Computed values

1. L12 AuCu3 [Pm-3m]: TASK (remark: not checked against measurements) specific Sharvin conductance, (001) plane 0.816 ×10¹⁵ S/m², specific Sharvin conductance, (110) plane 0.871 ×10¹⁵ S/m², specific Sharvin conductance, (111) plane 0.866 ×10¹⁵ S/m², average Sharvin conductance per unit area over all plane orientations 0.849 ×10¹⁵ S/m²
2. cubic ZrH2, geometry optimized at the r²SCAN level: PBEsol (remark: the lattice has imaginary phonons at 295 K in one or more functionals) specific Sharvin conductance, (001) plane 0.541 ×10¹⁵ S/m², specific Sharvin conductance, (110) plane 0.566 ×10¹⁵ S/m², specific Sharvin conductance, (111) plane 0.576 ×10¹⁵ S/m²
3. Hf5Sn3 [P63/mcm], r2SCAN structure: LAK specific Sharvin conductance, (0001) plane 0.350 ×10¹⁵ S/m², specific Sharvin conductance, (10-10) plane 0.221 ×10¹⁵ S/m², specific Sharvin conductance, (11-20) plane 0.218 ×10¹⁵ S/m², specific Sharvin conductance, (10-11) plane 0.315 ×10¹⁵ S/m²
4. Pd4Zr3 [R-3], geometry optimized at the r²SCAN level: LAK specific Sharvin conductance, (0001) plane 0.436 ×10¹⁵ S/m², specific Sharvin conductance, (10-10) plane 0.304 ×10¹⁵ S/m², specific Sharvin conductance, (11-20) plane 0.303 ×10¹⁵ S/m², specific Sharvin conductance, (10-11) plane 0.413 ×10¹⁵ S/m²
5. CrB-type SrSi [Cmcm], r2SCAN structure, axes c < a < b: LAK specific Sharvin conductance, (001) plane 0.186 ×10¹⁵ S/m², specific Sharvin conductance, (100) plane 0.126 ×10¹⁵ S/m², specific Sharvin conductance, (010) plane 0.0805 ×10¹⁵ S/m², specific Sharvin conductance, (110) plane 0.123 ×10¹⁵ S/m², specific Sharvin conductance, (101) plane 0.166 ×10¹⁵ S/m², specific Sharvin conductance, (011) plane 0.178 ×10¹⁵ S/m²
6. filled Re3B-type V3PN: LAK (remark: not checked against measurements) specific Sharvin conductance, (111) plane 0.683 ×10¹⁵ S/m², average Sharvin conductance per unit area over all plane orientations 0.623 ×10¹⁵ S/m²
7. PtZr [Cmcm], r2SCAN cell and atomic positions, with b > c > a: HSE06 (remark: the lattice has imaginary phonons at 295 K in one or more functionals) specific Sharvin conductance, (001) plane 0.328 ×10¹⁵ S/m², specific Sharvin conductance, (100) plane 0.491 ×10¹⁵ S/m², specific Sharvin conductance, (010) plane 0.353 ×10¹⁵ S/m², specific Sharvin conductance, (110) plane 0.482 ×10¹⁵ S/m², specific Sharvin conductance, (101) plane 0.462 ×10¹⁵ S/m², specific Sharvin conductance, (011) plane 0.329 ×10¹⁵ S/m²
8. SnPd2Li [Fm-3m]: r2SCAN (remark: not checked against measurements; the lattice has imaginary phonons at 295 K in one or more functionals) specific Sharvin conductance, (001) plane 0.908 ×10¹⁵ S/m², specific Sharvin conductance, (110) plane 0.899 ×10¹⁵ S/m², specific Sharvin conductance, (111) plane 0.917 ×10¹⁵ S/m², average Sharvin conductance per unit area over all plane orientations 0.906 ×10¹⁵ S/m²
9. Ag: r²SCAN with spin–orbit coupling (remark: not checked against measurements) specific Sharvin conductance, (001) plane 0.856 ×10¹⁵ S/m², specific Sharvin conductance, (110) plane 0.907 ×10¹⁵ S/m², specific Sharvin conductance, (111) plane 0.865 ×10¹⁵ S/m², average Sharvin conductance per unit area over all plane orientations 0.881 ×10¹⁵ S/m²
10. AuCu3-type In3Y: RPBE (remark: not checked against measurements) specific Sharvin conductance, (001) plane 0.641 ×10¹⁵ S/m², specific Sharvin conductance, (110) plane 0.640 ×10¹⁵ S/m², specific Sharvin conductance, (111) plane 0.630 ×10¹⁵ S/m², average Sharvin conductance per unit area over all plane orientations 0.642 ×10¹⁵ S/m²
11. Cu2SrAs2 [I4/mmm], geometry optimized at the r²SCAN level: r²SCAN with spin–orbit coupling specific Sharvin conductance, (001) plane 0.337 ×10¹⁵ S/m², specific Sharvin conductance, (100) plane 0.412 ×10¹⁵ S/m², specific Sharvin conductance, (110) plane 0.409 ×10¹⁵ S/m², specific Sharvin conductance, (101) plane 0.399 ×10¹⁵ S/m², specific Sharvin conductance, (111) plane 0.407 ×10¹⁵ S/m²
12. Pt9Cu3B5 [P-62m], r2SCAN structure: PBEsol specific Sharvin conductance, (0001) plane 0.493 ×10¹⁵ S/m², specific Sharvin conductance, (10-10) plane 0.163 ×10¹⁵ S/m², specific Sharvin conductance, (11-20) plane 0.159 ×10¹⁵ S/m², specific Sharvin conductance, (10-11) plane 0.462 ×10¹⁵ S/m²